Simulation summary

## CuGeAsTe (space group R3m), interstitial Ne atom (Ne$_{\mathrm{i}}$)
r²SCAN+rVV10 results
binding energy of one added Ne atom: -1.25 eV
volume that one added Ne atom takes up: 11.4 Å³
change of the cell's net moment with one Ne atom added: 0.00 μB

## Zr$_5$Al$_3$N (space group P6$_3$/mcm), neutral N monovacancy (V$_{\mathrm{N}}$), N-rich
r²SCAN results
defect formation energy: 3.62 eV